Relaxed structures from a DFT study of these cases:
- a single Co adatom on Si(111), with one H on each top Si atom
- a 2-atom Co cluster on Si(111), with one H on each top Si atom
- a 3-atom Co cluster on Si(111), with one H on each top Si atom

They can include metastable forms and reference structures, such as a clean host or a free molecule. Learned potentials proposed many of the starting structures, and made any amorphous part.

A slab (Co2H18Si54, net moment 2 μB), relaxed in r2SCAN+rVV10 with the first 27 atoms held:
74
Lattice="11.531 0 0 -5.7655 9.9861 0 0 0 28.5" pbc="T T F"
H 1.922 1.11 2
H 5.766 1.11 2
H 9.609 1.11 2
H 0 4.438 2
H 3.844 4.438 2
H 7.687 4.438 2
H -1.922 7.767 2
H 1.922 7.767 2
H 5.766 7.767 2
Si 1.922 1.11 3.496
Si 5.766 1.11 3.496
Si 9.609 1.11 3.496
Si 0 4.438 3.496
Si 3.844 4.438 3.496
Si 7.687 4.438 3.496
Si -1.922 7.767 3.496
Si 1.922 7.767 3.496
Si 5.766 7.767 3.496
Si 0 0 4.28
Si 3.844 0 4.28
Si 7.687 0 4.28
Si -1.922 3.329 4.28
Si 1.922 3.329 4.28
Si 5.766 3.329 4.28
Si -3.844 6.657 4.28
Si 0 6.657 4.28
Si 3.844 6.657 4.28
Si -0.002 0.003 6.636
Si 3.836 0.005 6.636
Si 1.919 3.329 6.636
Si 5.771 3.347 6.62
Si 9.55 3.364 6.605
Si 7.674 6.645 6.619
Si 0.009 6.655 6.627
Si 3.832 6.664 6.624
Si 1.928 9.981 6.628
Si -0.031 2.237 7.394
Si 3.862 2.23 7.417
Si 1.922 5.542 7.418
Si 5.72 5.574 7.429
Si -3.844 8.856 7.417
Si -0.005 8.88 7.413
Si 3.849 8.879 7.417
Si 7.646 2.16 7.481
Si -1.891 5.615 7.479
Co 7.712 4.426 7.572
Co 9.609 3.324 9.027
Si 0.064 2.181 9.744
Si 7.652 2.149 9.828
Si 3.855 2.223 9.767
Si 1.939 5.541 9.77
Si 5.776 5.541 9.776
Si -1.882 5.613 9.826
Si -3.841 8.864 9.767
Si 0.01 8.87 9.769
Si 3.858 8.863 9.769
Si 1.961 1.086 10.548
Si 9.64 1.096 10.54
Si 0.024 4.417 10.539
Si 7.713 4.423 10.515
Si 1.93 7.762 10.539
Si 5.726 1.077 10.594
Si 3.857 4.43 10.551
Si -1.914 7.816 10.594
Si 5.779 7.758 10.551
H 1.911 1.116 12.042
H 9.712 1.2 12.029
H -0.031 4.304 12.028
H 3.839 4.424 12.047
H 7.783 4.383 12.011
H 1.931 7.762 12.035
H 5.775 7.777 12.047
H 5.689 1.06 12.089
H -1.917 7.858 12.089

A slab (Co2H18Si54, net moment 1.5 μB), relaxed in PBEsol with the first 27 atoms held:
74
Lattice="11.531 0 0 -5.7655 9.9861 0 0 0 28.5" pbc="T T F"
H 1.922 1.11 2
H 5.766 1.11 2
H 9.609 1.11 2
H 0 4.438 2
H 3.844 4.438 2
H 7.687 4.438 2
H -1.922 7.767 2
H 1.922 7.767 2
H 5.766 7.767 2
Si 1.922 1.11 3.496
Si 5.766 1.11 3.496
Si 9.609 1.11 3.496
Si 0 4.438 3.496
Si 3.844 4.438 3.496
Si 7.687 4.438 3.496
Si -1.922 7.767 3.496
Si 1.922 7.767 3.496
Si 5.766 7.767 3.496
Si 0 0 4.28
Si 3.844 0 4.28
Si 7.687 0 4.28
Si -1.922 3.329 4.28
Si 1.922 3.329 4.28
Si 5.766 3.329 4.28
Si -3.844 6.657 4.28
Si 0 6.657 4.28
Si 3.844 6.657 4.28
Si 0 0.036 6.638
Si 7.707 0.024 6.618
Si 1.904 3.336 6.634
Si 5.77 3.338 6.617
Si -1.978 3.429 6.616
Si -3.829 6.639 6.613
Si 0.057 6.687 6.612
Si 3.833 6.701 6.611
Si -1.931 9.979 6.63
Si 3.842 2.216 7.416
Si -0.065 2.268 7.429
Si 1.951 5.545 7.425
Si 5.697 5.558 7.403
Si -3.858 8.852 7.411
Si 0.007 8.9 7.415
Si 3.856 8.906 7.419
Si -1.842 5.631 7.473
Si 7.621 2.153 7.554
Co 7.7 4.462 7.599
Co 9.391 3.049 8.963
Si 5.877 5.469 9.726
Si 3.796 2.187 9.762
Si 0.035 2.288 9.764
Si -1.749 5.454 9.789
Si 2.061 5.575 9.772
Si -3.817 8.819 9.754
Si 0 8.796 9.765
Si 3.913 8.873 9.764
Si 7.557 1.989 9.87
Si 7.806 4.287 10.404
Si 1.879 1.052 10.517
Si 9.626 1.107 10.507
Si 3.947 4.399 10.521
Si -1.919 7.676 10.54
Si 5.812 7.69 10.507
Si 1.983 7.788 10.527
Si 5.612 0.985 10.623
Si 0.196 4.458 10.605
H 7.862 4.326 11.914
H 1.862 1.074 12.024
H 9.711 1.208 12.008
H 3.939 4.41 12.028
H -1.92 7.739 12.047
H 5.805 7.693 12.014
H 1.973 7.783 12.034
H 5.555 0.962 12.129
H 0.2 4.422 12.112

A slab (Co2H18Si54, net moment 1.5 μB), relaxed in rev-vdW-DF2 with the first 27 atoms held:
74
Lattice="11.531 0 0 -5.7655 9.9861 0 0 0 28.5" pbc="T T F"
H 1.922 1.11 2
H 5.766 1.11 2
H 9.609 1.11 2
H 0 4.438 2
H 3.844 4.438 2
H 7.687 4.438 2
H -1.922 7.767 2
H 1.922 7.767 2
H 5.766 7.767 2
Si 1.922 1.11 3.496
Si 5.766 1.11 3.496
Si 9.609 1.11 3.496
Si 0 4.438 3.496
Si 3.844 4.438 3.496
Si 7.687 4.438 3.496
Si -1.922 7.767 3.496
Si 1.922 7.767 3.496
Si 5.766 7.767 3.496
Si 0 0 4.28
Si 3.844 0 4.28
Si 7.687 0 4.28
Si -1.922 3.329 4.28
Si 1.922 3.329 4.28
Si 5.766 3.329 4.28
Si -3.844 6.657 4.28
Si 0 6.657 4.28
Si 3.844 6.657 4.28
Si -0.001 0.028 6.649
Si 7.705 0.019 6.632
Si 1.908 3.337 6.645
Si 5.759 3.331 6.626
Si -1.95 3.419 6.62
Si -3.822 6.644 6.622
Si 0.051 6.681 6.626
Si 3.845 6.691 6.628
Si -1.932 9.979 6.643
Si 3.839 2.213 7.444
Si 1.951 5.547 7.447
Si -3.86 8.852 7.438
Si 0.003 8.895 7.439
Si 3.855 8.899 7.443
Si -0.051 2.257 7.451
Co 7.721 4.437 7.539
Si 5.705 5.548 7.457
Si -1.843 5.63 7.514
Si 7.606 2.143 7.585
Co 9.379 3.072 8.982
Si 3.793 2.194 9.802
Si 0.022 2.28 9.8
Si -1.785 5.478 9.849
Si 5.842 5.485 9.802
Si 2.026 5.572 9.805
Si -3.832 8.827 9.792
Si -0.009 8.812 9.8
Si 3.892 8.877 9.8
Si 7.55 2.022 9.92
Si 7.773 4.318 10.505
Si 1.876 1.06 10.565
Si 9.611 1.107 10.566
Si 3.908 4.406 10.584
Si -1.927 7.704 10.598
Si 5.793 7.713 10.57
Si 1.964 7.786 10.573
Si 5.612 0.998 10.675
Si 0.158 4.457 10.652
H 7.848 4.335 12.015
H 1.858 1.078 12.071
H 9.709 1.2 12.066
H 3.885 4.406 12.09
H 5.789 7.731 12.077
H -1.927 7.771 12.104
H 1.958 7.781 12.079
H 5.546 0.964 12.179
H 0.187 4.418 12.159

A slab (Co3H18Si54, net moment 3 μB), relaxed in r2SCAN+rVV10 with the first 27 atoms held:
75
Lattice="11.531 0 0 -5.7655 9.9861 0 0 0 28.5" pbc="T T F"
H 1.922 1.11 2
H 5.766 1.11 2
H 9.609 1.11 2
H 0 4.438 2
H 3.844 4.438 2
H 7.687 4.438 2
H -1.922 7.767 2
H 1.922 7.767 2
H 5.766 7.767 2
Si 1.922 1.11 3.496
Si 5.766 1.11 3.496
Si 9.609 1.11 3.496
Si 0 4.438 3.496
Si 3.844 4.438 3.496
Si 7.687 4.438 3.496
Si -1.922 7.767 3.496
Si 1.922 7.767 3.496
Si 5.766 7.767 3.496
Si 0 0 4.28
Si 3.844 0 4.28
Si 7.687 0 4.28
Si -1.922 3.329 4.28
Si 1.922 3.329 4.28
Si 5.766 3.329 4.28
Si -3.844 6.657 4.28
Si 0 6.657 4.28
Si 3.844 6.657 4.28
Si 3.831 0.008 6.629
Si 7.682 0.003 6.641
Si 5.819 3.312 6.637
Si 2.04 3.392 6.585
Si -3.803 6.621 6.637
Si 3.906 6.62 6.602
Si -0.006 6.66 6.642
Si 5.767 9.851 6.586
Si -1.82 3.271 6.665
Si 0.192 2.108 7.123
Si 3.881 2.226 7.423
Si 5.805 5.525 7.435
Si 1.962 5.636 7.39
Si -3.832 8.842 7.423
Si 3.787 8.796 7.388
Si -0.028 8.892 7.447
Si 7.704 2.218 7.529
Si -1.915 5.536 7.53
Co 9.89 1.057 7.915
Co 0.185 4.223 7.907
Co 9.388 3.462 9.042
Si -0.131 2.299 9.44
Si 1.801 5.61 9.727
Si 3.731 8.95 9.724
Si 3.682 2.282 9.763
Si 5.657 5.611 9.781
Si -0.121 8.948 9.794
Si -3.978 8.986 9.763
Si 7.438 2.27 9.858
Si -2.09 5.74 9.86
Si 9.435 1.24 10.381
Si -0.199 4.524 10.389
Si 1.692 1.243 10.451
Si 3.711 4.5 10.507
Si 1.803 7.837 10.509
Si 5.646 7.851 10.506
Si 5.542 1.157 10.612
Si 7.564 4.511 10.576
Si -2.073 7.94 10.612
H 9.816 1.307 11.825
H -0.071 4.17 11.836
H 1.617 1.286 11.943
H 3.709 4.5 12.003
H 1.862 7.804 12.005
H 5.644 7.853 12.002
H 5.532 1.123 12.107
H 7.668 4.447 12.064
H -2.05 7.966 12.107

A slab (Co3H18Si54, net moment 1 μB), relaxed in PBEsol with the first 27 atoms held:
75
Lattice="11.531 0 0 -5.7655 9.9861 0 0 0 28.5" pbc="T T F"
H 1.922 1.11 2
H 5.766 1.11 2
H 9.609 1.11 2
H 0 4.438 2
H 3.844 4.438 2
H 7.687 4.438 2
H -1.922 7.767 2
H 1.922 7.767 2
H 5.766 7.767 2
Si 1.922 1.11 3.496
Si 5.766 1.11 3.496
Si 9.609 1.11 3.496
Si 0 4.438 3.496
Si 3.844 4.438 3.496
Si 7.687 4.438 3.496
Si -1.922 7.767 3.496
Si 1.922 7.767 3.496
Si 5.766 7.767 3.496
Si 0 0 4.28
Si 3.844 0 4.28
Si 7.687 0 4.28
Si -1.922 3.329 4.28
Si 1.922 3.329 4.28
Si 5.766 3.329 4.28
Si -3.844 6.657 4.28
Si 0 6.657 4.28
Si 3.844 6.657 4.28
Si 3.837 0.004 6.626
Si 7.714 0.016 6.639
Si -1.778 3.246 6.632
Si 5.845 3.307 6.628
Si 2.072 3.429 6.588
Si -3.785 6.599 6.628
Si 0 6.626 6.64
Si 3.916 6.615 6.595
Si 5.754 9.805 6.588
Si 0.227 2.087 6.895
Si 3.9 2.224 7.417
Si 5.815 5.519 7.43
Si 1.973 5.654 7.417
Si -3.819 8.825 7.417
Si 3.777 8.778 7.416
Si -0.011 8.883 7.438
Si 7.698 2.214 7.577
Si -1.913 5.541 7.577
Co 9.863 1.122 7.826
Co 0.115 4.211 7.827
Co 9.364 3.47 8.926
Si -0.15 2.306 9.223
Si 3.661 2.282 9.747
Si 1.819 5.615 9.735
Si 3.735 8.934 9.734
Si -3.988 9.003 9.747
Si 5.676 5.6 9.776
Si -0.116 8.944 9.786
Si 7.398 2.25 9.877
Si -2.092 5.783 9.877
Si 9.432 1.249 10.264
Si -0.207 4.523 10.263
Si 1.623 1.282 10.356
Si 3.727 4.496 10.503
Si 7.596 4.492 10.541
Si 1.802 7.838 10.532
Si 5.657 7.84 10.503
Si 5.493 1.138 10.632
Si -2.082 7.989 10.633
H 9.972 1.421 11.662
H -0.089 3.967 11.661
H 1.47 1.37 11.852
H 7.714 4.422 12.041
H 3.726 4.481 12.01
H 1.83 7.822 12.04
H 5.669 7.85 12.01
H 5.458 1.087 12.137
H -2.055 8.045 12.138

A slab (Co3H18Si54), relaxed in rev-vdW-DF2 with the first 27 atoms held:
75
Lattice="11.531 0 0 -5.7655 9.9861 0 0 0 28.5" pbc="T T F"
H 1.922 1.11 2
H 5.766 1.11 2
H 9.609 1.11 2
H 0 4.438 2
H 3.844 4.438 2
H 7.687 4.438 2
H -1.922 7.767 2
H 1.922 7.767 2
H 5.766 7.767 2
Si 1.922 1.11 3.496
Si 5.766 1.11 3.496
Si 9.609 1.11 3.496
Si 0 4.438 3.496
Si 3.844 4.438 3.496
Si 7.687 4.438 3.496
Si -1.922 7.767 3.496
Si 1.922 7.767 3.496
Si 5.766 7.767 3.496
Si 0 0 4.28
Si 3.844 0 4.28
Si 7.687 0 4.28
Si -1.922 3.329 4.28
Si 1.922 3.329 4.28
Si 5.766 3.329 4.28
Si -3.844 6.657 4.28
Si 0 6.657 4.28
Si 3.844 6.657 4.28
Si 3.84 0.002 6.647
Si 7.697 0.031 6.63
Si 11.493 0.035 6.627
Si -1.794 3.255 6.622
Si 1.873 3.344 6.627
Si 5.762 3.337 6.638
Si -0.022 6.634 6.63
Si 3.867 6.644 6.629
Si 7.678 6.655 6.638
Si 3.816 2.223 7.455
Co -0.039 4.394 7.549
Si 5.77 5.545 7.466
Si 1.941 5.602 7.481
Si 3.806 8.833 7.481
Si -3.861 8.898 7.455
Si 0.006 8.873 7.452
Co 9.628 1.165 7.55
Si 7.67 2.302 7.574
Si -2.002 5.521 7.574
Si 0.15 2.132 7.825
Co -1.604 3.145 9.227
Si 3.926 2.216 9.815
Si 1.84 5.544 9.833
Si 5.643 5.618 9.823
Si -3.8 8.806 9.815
Si 0.013 8.869 9.804
Si 3.807 8.949 9.833
Si 7.691 2.393 9.907
Si -2.071 5.457 9.907
Si 0.251 2.074 10.156
Si 5.85 1.1 10.6
Si 9.655 1.179 10.626
Si -0.038 4.364 10.626
Si 3.769 4.434 10.585
Si -1.871 7.698 10.6
Si 1.914 7.772 10.607
Si 5.732 7.833 10.585
Si 2.186 0.956 10.759
Si 7.486 4.554 10.764
H 5.789 1.077 12.106
H 9.478 1.183 12.125
H 3.788 4.436 12.092
H -0.129 4.515 12.125
H -1.882 7.762 12.106
H 1.884 7.789 12.113
H 5.74 7.816 12.092
H 2.368 0.85 12.249
H 7.439 4.581 12.27
